Computed values

Crystal  Symmetry  Case  Functional  Result
Sc<sub>3</sub>YN<sub>2</sub>  P6<sub>3</sub>/mmc  at 8 GPa  MVS  average DOS within approximately ±0.4 eV of the Fermi level 0.651 states/eV per atom
Ti<sub>4</sub>NiAl<sub>5</sub>  P4/mmm  -  PET-OMat-S (machine-learned potential)  Voigt–Reuss–Hill shear modulus 68.29 GPa; polycrystalline Young's modulus (Hill) 171.2 GPa; elastic stiffness constant C<sub>11</sub> 190.3 GPa; elastic stiffness constant C<sub>12</sub> 63.13 GPa; elastic stiffness constant C<sub>13</sub> 95.04 GPa; elastic stiffness constant C<sub>33</sub> 153.7 GPa